Computed values

Q: What does r²SCAN give for an O atom (bonded to 4 In; 3.97 Å from the defect) at interstitial H (charge -1; as H on metal; nearest metals In at 1.8 Å, In at 2.1 Å, In at 2.8 Å, In at 3.1 Å and In at 3.2 Å) in amorphous In-Zn mixed oxide with a molar In-to-Zn ratio of 5:1 (remark: not checked against measurements; a learned potential made the glass; usually not the lowest form at this charge; without the cell's charged background, about 0.2 eV higher per unit of positive charge; with the core hole its sign may differ)?
A: The initial-state O 1s binding-energy shift (relative to its element's mean in the defect-free film) is 0.35 eV and the initial-state O 1s binding-energy shift (relative to the same atom without the defect) is 0.06 eV.

Task: estimate the r²SCAN result for an O atom (bonded to 3 Ga; 2.81 Å from the defect) at an O vacancy with one H 2.2 Å away (charge -1; as H on metal; the missing O was bonded to 2 Ga and 1 Zn; the metals nearest to the vacant site are Ga at 1.4 Å, Ga at 1.6 Å, Zn at 2.4 Å, Ga at 2.7 Å and Zn at 3.1 Å) in amorphous Ga-Zn mixed oxide with a molar Ga-to-Zn ratio of 5:1 (remark: not checked against measurements; a learned potential made the glass; metals trap two of the electrons; without the cell's charged background, about 0.2 eV higher per unit of positive charge; with the core hole its sign may differ).
Answer: initial-state O 1s binding-energy shift (relative to its element's mean in the defect-free film) 0.04 eV and initial-state O 1s binding-energy shift (relative to the same atom without the defect) -0.19 eV

Task: estimate the r²SCAN result for an O atom (bonded to 1 In and 2 Ga; 3.61 Å from the defect) at interstitial H (charge -1; as a hydroxyl; nearest metals Ga at 2.5 Å, In at 2.6 Å, In at 2.7 Å, In at 3.0 Å and In at 3.2 Å) in amorphous In-Ga-Zn oxide (In:Ga:Zn = 2:3:1) (remark: not checked against measurements; a learned potential made the glass; it may ionize in a larger cell; metals trap two of the electrons, and in HSE06 such forms are almost never as stable as charge +1; without the cell's charged background, about 0.2 eV higher per unit of positive charge; with the core hole its sign may differ).
Answer: initial-state O 1s binding-energy shift (relative to its element's mean in the defect-free film) -0.15 eV and initial-state O 1s binding-energy shift (relative to the same atom without the defect) -0.01 eV

Task: estimate the r²SCAN result for an O atom (bonded to 2 Ga and 1 Zn; to 2 Ga and 2 Zn without the defect; 2.46 Å from the defect) at an O vacancy (charge +2; the missing O was bonded to 2 Ga and 2 Zn; nearest metals Zn at 2.1 Å, Ga at 2.5 Å, Ga at 2.6 Å, Ga at 2.6 Å and Zn at 2.7 Å) in amorphous Ga-Zn mixed oxide with a molar Ga-to-Zn ratio of 1:2 (remark: not checked against measurements; a learned potential made the glass; without the cell's charged background, about 0.2 eV higher per unit of positive charge; with the core hole its sign may differ).
Answer: initial-state O 1s binding-energy shift (relative to its element's mean in the defect-free film) 0.10 eV and initial-state O 1s binding-energy shift (relative to the same atom without the defect) 0.09 eV

Task: estimate the r²SCAN result for an O atom (bonded to 3 In and 1 Ga; 3.22 Å from the defect) at an O vacancy (charge 0; the missing O was bonded to 3 In and 1 Ga; nearest metals In at 2.0 Å, In at 2.1 Å, In at 2.1 Å, Ga at 2.3 Å and Ga at 4.0 Å) in amorphous In-Ga oxide (In:Ga = 2:1) (remark: not checked against measurements; a learned potential made the glass; it may ionize in a larger cell; with the core hole its sign may differ).
Answer: initial-state O 1s binding-energy shift (relative to its element's mean in the defect-free film) 0.24 eV and initial-state O 1s binding-energy shift (relative to the same atom without the defect) 0.13 eV

Task: estimate the r²SCAN result for an O atom (bonded to 1 In and 1 Ga; to 2 In and 1 Ga without the defect; 1.68 Å from the defect) at interstitial H (charge +1; as a hydroxyl; nearest metals In at 2.5 Å, Zn at 2.5 Å, Zn at 2.8 Å, In at 2.9 Å and In at 3.0 Å) in amorphous 3:2:1 indium-gallium-zinc oxide (remark: not checked against measurements; a learned potential made the glass; without the cell's charged background, about 0.2 eV higher per unit of positive charge; with the core hole its sign may differ).
Answer: initial-state O 1s binding-energy shift (relative to its element's mean in the defect-free film) -0.12 eV and initial-state O 1s binding-energy shift (relative to the same atom without the defect) -0.18 eV

Q: What does r²SCAN give for an O atom (bonded to 4 In; 3.27 Å from the defect) at an O vacancy holding one H (charge +1; as H on metal; the missing O was bonded to 2 In and 2 Zn; nearest metals Zn at 2.2 Å, Zn at 2.3 Å, In at 2.3 Å, In at 2.6 Å and In at 3.0 Å) in amorphous In-Zn mixed oxide with a molar In-to-Zn ratio of 2:1 (remark: not checked against measurements; a learned potential made the glass; without the cell's charged background, about 0.2 eV higher per unit of positive charge; with the core hole its sign may differ)?
A: The initial-state O 1s binding-energy shift (relative to its element's mean in the defect-free film) is -0.23 eV and the initial-state O 1s binding-energy shift (relative to the same atom without the defect) is 0.00 eV.

Task: estimate the r²SCAN result for an O atom (bonded to 3 In and 1 Zn; 3.93 Å from the defect) at an O vacancy holding two H (charge +2; as one H on metal and a hydroxyl; the missing O was bonded to 3 In and 1 Zn; nearest metals Zn at 1.8 Å, In at 2.2 Å, In at 2.3 Å, In at 2.8 Å and In at 3.0 Å) in amorphous In-Zn mixed oxide with a molar In-to-Zn ratio of 1:1 (remark: not checked against measurements; a learned potential made the glass; without the cell's charged background, about 0.2 eV higher per unit of positive charge; with the core hole its sign may differ).
Answer: initial-state O 1s binding-energy shift (relative to its element's mean in the defect-free film) 0.06 eV and initial-state O 1s binding-energy shift (relative to the same atom without the defect) 0.10 eV

Task: estimate the r²SCAN result for an O atom (bonded to 1 In and 2 Ga; 2.75 Å from the defect) at an O vacancy holding two H (charge +2; as one H on metal and a hydroxyl; the missing O was bonded to 2 Ga; nearest metals Ga at 1.8 Å, Ga at 2.0 Å, Ga at 2.7 Å, In at 3.3 Å and In at 3.5 Å) in amorphous In-Ga oxide (In:Ga = 1:2) (remark: not checked against measurements; a learned potential made the glass; without the cell's charged background, about 0.2 eV higher per unit of positive charge; with the core hole its sign may differ).
Answer: initial-state O 1s binding-energy shift (relative to its element's mean in the defect-free film) 0.25 eV and initial-state O 1s binding-energy shift (relative to the same atom without the defect) 0.19 eV

Task: estimate the r²SCAN result for an O atom (bonded to 3 Ga; 2.55 Å from the defect) at an O vacancy (charge 0; the missing O was bonded to 4 Ga; nearest metals Ga at 2.0 Å, Ga at 2.1 Å, Ga at 2.3 Å, Ga at 2.3 Å and Ga at 3.1 Å) in amorphous form of Ga2O3 (remark: not checked against measurements; a learned potential made the glass; with the core hole its sign may differ).
Answer: initial-state O 1s binding-energy shift (relative to its element's mean in the defect-free film) 0.45 eV and initial-state O 1s binding-energy shift (relative to the same atom without the defect) 0.30 eV

Q: What does r²SCAN give for an O atom (bonded to 2 In and 2 Zn; 3.28 Å from the defect) at an O vacancy (charge 0; the missing O was bonded to 2 In and 1 Zn; nearest metals In at 1.6 Å, Zn at 1.6 Å, In at 2.1 Å, Zn at 2.9 Å and Zn at 3.2 Å) in amorphous In-Zn mixed oxide with a molar In-to-Zn ratio of 1:2 (remark: not checked against measurements; a learned potential made the glass; with the core hole its sign may differ)?
A: The initial-state O 1s binding-energy shift (relative to its element's mean in the defect-free film) is -0.47 eV and the initial-state O 1s binding-energy shift (relative to the same atom without the defect) is -0.01 eV.